Computed values

Ga1 K1 S4 Sn1 (I-4) (-1.5% isotropic strain within the (001) plane) was studied in r²SCAN, where its lattice strain perpendicular to the (001) planes equals 1.805 %.

Within GGA-PBEsol, BaHfSiO5 (C2/c) is found to have a unit-cell parameter a of 7.017 Å, a b-axis lattice constant of 9.344 Å, a lattice constant c of 7.537 Å, a ρ of 6.242 g cm⁻³, an average nearest-neighbor distance of 1.843 Å and a conventional-cell β of 114.1 °.

Within SevenNet-l3i5 (machine-learned potential), HfTiS4 (C2/c) (remark: doubtful: it includes the strain energy of another functional's geometry) is found to have a ΔE_f of -1.42 eV per atom.

In1 S1 Ti2 (R3m) was studied in GGA-PBEsol, where its lowest optical phonon frequency at Γ (imaginary shown as negative) equals 90.03 1/cm, its ρ_ph(300 K) in the ab plane equals 25.67 μΩ·cm, its c-axis ρ_e-ph at room temperature equals 79.47 μΩ·cm, its electron-phonon interaction constant lambda equals 0.280 and its electronic mean free path at room temperature equals 4.987 nm.

orthorhombic tin monosulfide (Pnma) (+1.5% isotropic strain within the (001) plane) was studied in SCAN+rVV10, where its ⟨σ_∥⟩ (tension positive) equals 0.503 GPa.

Within SevenNet-0 (machine-learned potential), Au1 Ca2 (I4/mmm) is found to have a ΔE_f of -0.58 eV per atom.

Se8 Ti1 Zr3 (Cm) was studied in HSE, where its V/N equals 22.7 Å3/atom.

Co2 Cs1 P2 (I4/mmm) (-0.8% axial strain in the [001] direction) was studied in revTPSS, where its DOS near E_F (about ±0.2 eV) equals 0.489 states/eV per atom.